According to DFT-HSE06, the trigonal Sr-Rh-Ag compound Sr6Rh2Ag (11-20) surface in P-31m, no. 162 (film thickness 11.0 Å) (remark: doubtful: it includes the strain energy of another functional's geometry) has a surface energy per unit area of 0.56 J/m².

At the r2SCAN+rVV10 level, the (110) surface of Cs2ScAgF6 in Fm-3m (6.3 Å film) shows a surface energy per unit area of 0.47 J/m².

At the r2SCAN+rVV10 level, the trigonal Ni-Ag-In compound Ni2AgIn (10-10) surface in P-3m1, no. 164 (film thickness 14.6 Å) (remark: doubtful: it includes the strain energy of another functional's geometry) shows a surface energy per unit area of 1.57 J/m².

According to DFT-HSE06, the (100) surface of Ti2Pt2Pd in P4/mbm (10.9 Å film) (remark: doubtful: it includes the strain energy of another functional's geometry) has a surface energy per unit area of 2.37 J/m².

At the DFT-r2SCAN level, the rhombohedral LaYPS (11-20) surface in R3m, no. 160 (film thickness 8.1 Å) shows a surface energy per unit area of 1.31 J/m².

At the DFT-r2SCAN level, the orthorhombic Ba-Au-Sn compound Ba2Au2Sn (010) surface in Immm, no. 71 (film thickness 9.6 Å) shows a surface energy per unit area of 0.48 J/m².

At the r2SCAN+SOC level, the monoclinic Nb-W-Mo compound Nb4W3Mo4 (110) surface in C2/m, no. 12 (film thickness 4.4 Å) (remark: doubtful: it includes the strain energy of another functional's geometry) shows a surface energy per unit area of 2.98 J/m².

According to SevenNet-0 (machine-learned potential), the trigonal Pt-Ni-Cu compound Pt2NiCu9 (0001) surface in P-3m1, no. 164 (film thickness 18.8 Å) has a surface energy per unit area of 1.30 J/m².

According to DFT (LDA), the (111) surface plane of cubic Fe3As (iron arsenide) in Pm-3m, no. 221 (film thickness 6.2 Å) has a surface energy per unit area of 1.69 J/m².

According to DFT-PBEsol, the orthorhombic La-Pt-Au-Al compound LaPtAuAl5 (100) surface in Imm2, no. 44 (film thickness 8.3 Å) has a surface energy per unit area of 1.33 J/m².

According to DFT-r2SCAN, the tetragonal Mn-Fe-Pd-Ni compound Mn2Fe2PdNi3 (110) surface in P4/mmm, no. 123 (film thickness 9.3 Å) has a surface energy per unit area of 1.97 J/m².

At the DFT-PBEsol level, the (11-20) surface of Zn4S3Te in R3m (5.9 Å film) shows a surface energy per unit area of 0.40 J/m².

At the HISS level, the ilmenite-type zinc metatitanate (10-11) surface in R-3, no. 148 (film thickness 4.2 Å) (remark: doubtful: it includes the strain energy of another functional's geometry) shows a surface energy per unit area of 0.81 J/m².

According to PET-OMAD-S (machine-learned potential), the tetragonal La-Zr compound LaZr8 (001) surface in I4/mmm, no. 139 (film thickness 6.8 Å) has a surface energy per unit area of 1.28 J/m².

According to DFT-HSE06, the (100) surface plane of tetragonal Zr3S (zirconium sulfide) in I-4, no. 82 (film thickness 10.7 Å) (remark: doubtful: it includes the strain energy of another functional's geometry) has a surface energy per unit area of 1.78 J/m².

According to r2SCAN+SOC, the (110) surface plane of monoclinic Na4GaI5 (sodium gallium iodide) in C2/m, no. 12 (film thickness 8.6 Å) (remark: doubtful: it includes the strain energy of another functional's geometry) has a surface energy per unit area of 0.23 J/m².